First-principles data

Ti₄C₃Si [Pmm2] by SevenNet-l3i5 (machine-learned potential) (remark: doubtful: it relaxed to a cell whose proportions differ from the given one's by over 8%; without LO-TO splitting) → highest zone-center phonon frequency 669 cm-1
V₂WC₂Si [P6₃/mmc] by DFT-PBEsol (remark: without LO-TO splitting) → highest zone-center phonon frequency 694 cm-1
Pd₅MgSe [P4/mmm] by PET-OMat-S (machine-learned potential) (remark: without LO-TO splitting) → highest zone-center phonon frequency 245 cm-1
MgK₂H₃F [Immm], under 1.5 GPa pressure by DFT-r2SCAN (remark: without LO-TO splitting) → highest zone-center phonon frequency 1315 cm-1